DFT results

bare Ru(0001) slab, reaction Ru(EtCp)2 → C14H17Ru* + H* (by C-H scission; Ru(EtCp)2 = bis(ethylcyclopentadienyl)ruthenium) at a full inhibitor layer of HCOOH (bound by HCOOH → CHO2* + ½ H2; 7.6 per nm²), supercell area 1.57 nm², p_gas = 10 Pa / transition-state theory on optB88-vdW//r2SCAN+rVV10 (remark: not checked against measurements; from a constrained structure, not a true saddle; the final products' energy is unknown; with estimated vibrations) / common logarithm of the net per-site reaction rate in s⁻¹ at 150 °C, competition from other reactions ignored -29.2 / common logarithm of the net per-site reaction rate in s⁻¹ at 250 °C, competition from other reactions ignored -24.0 / common logarithm of the net per-site reaction rate in s⁻¹ at 350 °C, competition from other reactions ignored -20.3
reaction Al(CH3CH(CH2)CH3)2(EtCp)* → Al(CH3CH(CH2)CH3)2* + (EtCp)* on Al/Ir-terminated IrAl(110) / harmonic transition-state theory on r2SCAN+rVV10//rev-vdW-DF2 (remark: the same calculation in rev-vdW-DF2 missed its lab check on barriers; no saddle was found on the path) / log10 k_fwd (s⁻¹) at 200 °C 6.1 / log10 k_fwd (s⁻¹) at 300 °C 7.7 / log10 k_fwd (s⁻¹) at 400 °C 8.8 / log10(k_rev/s⁻¹) at 300 °C, per site at unit coverages 6.0 / log10 of the reactive sticking coefficient at 300 °C 0.0
diamond cubic Si in Fd-3m, Au on Si's site next to interstitial F, charge +1, spin 1/2, about Cs symmetry, nucleus: Si with 4 Si at 2.34 to 2.37 Å, 5.6 Å from the atom with the most spin / r2SCAN on HSE06 geometries (remark: the isotropic part lacks core polarization) / A_iso(²⁹Si) -24.3 MHz / anisotropic ²⁹Si hyperfine constant b (A∥ = a + 2b) -0.68 MHz
bare W(110) slab, reaction Mo(cht)(CO)3 → Mo(cht)(CO)2* + CO* (Mo(cht)(CO)3 = tricarbonyl(cycloheptatriene)molybdenum) at a full inhibitor layer of acetic acid (bound by AcOH → C2H3O2* + ½ H2; 7.4 per nm²), 1.48 nm² supercell / r2SCAN+rVV10 (remark: not checked against measurements; from a constrained structure, not a true saddle) / transition-state energy referenced to the reactants at infinite separation 6.11 eV / activation energy Ea referenced to the adsorbed state 6.77 eV / ETS(inhibited) − ETS(uninhibited), each at its best site 12.18 eV